formula	symmetry	functional	result	measured
FeCl2F	Fddd	r²SCAN+U	ρ 2.74 g/cm³; energy relative to the most stable decomposition products 50 meV atom⁻¹	-
NaScSi2O6 pyroxene	-	r2SCAN meta-GGA	ρ 3.21 g/cm³; energy relative to the most stable decomposition products -36 meV atom⁻¹; cohesion energy 6.31 eV/atom	-
Ag2PO3	P-31m	r²SCAN+rVV10	ρ 6.30 g/cm³; energy relative to the most stable decomposition products 191 meV atom⁻¹; cohesion energy 4.33 eV/atom	-
TiMnFe4Si2	R-3m	DFT (PBE)	ρ 7.09 g/cm³; energy relative to the most stable decomposition products 5 meV atom⁻¹; cohesion energy 5.25 eV/atom; total DOS at the Fermi energy 0.64 per eV per atom	-
AcMnAsO	P4/nmm	r2SCAN meta-GGA	ρ 7.49 g/cm³; energy relative to the most stable decomposition products -219 meV atom⁻¹; cohesion energy 5.30 eV/atom	-
RbPb2Br5	I4/mcm	r2SCAN meta-GGA	ρ 5.59 g/cm³; energy relative to the most stable decomposition products -13 meV atom⁻¹; cohesion energy 2.96 eV/atom	-
MgAuGa2	P63/mmc	r2SCAN meta-GGA	ρ 8.18 g/cm³; energy relative to the most stable decomposition products 141 meV atom⁻¹; cohesion energy 2.90 eV/atom; total DOS at the Fermi energy 0.29 per eV per atom	-
CaPt(OH)6	R3	r²SCAN+rVV10	ρ 4.46 g/cm³; energy relative to the most stable decomposition products 20 meV atom⁻¹; cohesion energy 4.15 eV/atom	-
LiAs4O6Cl	R-3m	r²SCAN+rVV10	ρ 3.49 g/cm³; cohesion energy 4.07 eV/atom	-
CaBe2Ge2-type LaPt2Ge2	-	r2SCAN meta-GGA	ρ 11.50 g/cm³; energy relative to the most stable decomposition products 12 meV atom⁻¹; cohesion energy 5.64 eV/atom; total DOS at the Fermi energy 0.53 per eV per atom	-
Be3Al2C3	P63/mmc	DFT (PBE)	ρ 2.72 g/cm³; energy relative to the most stable decomposition products 92 meV atom⁻¹; cohesion energy 5.28 eV/atom	-
ZrFePo	F-43m	r2SCAN meta-GGA	ρ 9.92 g/cm³; energy relative to the most stable decomposition products 405 meV atom⁻¹; cohesion energy 4.26 eV/atom	-
BaZn3P3	Pm-3n	r2SCAN meta-GGA	ρ 4.72 g/cm³; energy relative to the most stable decomposition products 58 meV atom⁻¹; cohesion energy 3.00 eV/atom; total DOS at the Fermi energy 0.15 per eV per atom	-
CdI2-type TiCl2	P-3m1	r²SCAN+U+rVV10	ρ 2.86 g/cm³; energy relative to the most stable decomposition products -95 meV atom⁻¹	density = 3.13 g/cm³ (C6)
Sr3Cu2Cr2O5S2	I4/mmm	r2SCAN meta-GGA	ρ 5.37 g/cm³; cohesion energy 5.03 eV/atom	-
VMnSi4	P4/mmm	r2SCAN meta-GGA	ρ 5.03 g/cm³; cohesion energy 4.74 eV/atom; total DOS at the Fermi energy 0.37 per eV per atom	-